According to r²SCAN, Al1 H6 Li1 Mg1 (space group P321) has a powder SHG coefficient of 0.33 pm/V, a max. d$_{SHG}$ (all polarizations parallel) of 0.47 pm/V and a Miller δ of 0.016 pm/V.
At the r²SCAN level, Hg2 I1 Na1 O2 (space group P6$_{2}$22) shows a powder SHG coefficient of 0.00 pm/V and a max. d$_{SHG}$ (all polarizations parallel) of 0.00 pm/V.
At the r²SCAN level, thallium(I) nitrite (space group P3$_{1}$21) shows a powder SHG coefficient of 0.86 pm/V, a max. d$_{SHG}$ (all polarizations parallel) of 1.25 pm/V and a Miller δ of 0.029 pm/V.
According to r²SCAN, Ge1 In2 Mg1 O6 (space group R3) has a powder SHG coefficient of 1.07 pm/V, a max. d$_{SHG}$ (all polarizations parallel) of 1.93 pm/V and a Miller δ of 0.041 pm/V.
According to r²SCAN, Pb3TiO6 (space group Cmc21) has a powder SHG coefficient of 21.5 pm/V, a max. d$_{SHG}$ (all polarizations parallel) of 35.0 pm/V and a Miller δ of 0.195 pm/V.
According to r²SCAN, La3 S6 Sb1 (space group Cmc2$_{1}$) has a powder SHG coefficient of 31.8 pm/V, a max. d$_{SHG}$ (all polarizations parallel) of 57.2 pm/V and a Miller δ of 0.148 pm/V.
According to r²SCAN, Bi1 C4 N4 Rb1 S4 (space group P2$_{1}$2$_{1}$2) has a powder SHG coefficient of 4.55 pm/V, a max. d$_{SHG}$ (all polarizations parallel) of 6.22 pm/V and a Miller δ of 0.174 pm/V.
According to r²SCAN, Fe1 Ni1 Sb2 Ti2 (space group R3m) has a powder SHG coefficient of 114 pm/V, a max. d$_{SHG}$ (all polarizations parallel) of 197 pm/V and a Miller δ of 0.016 pm/V.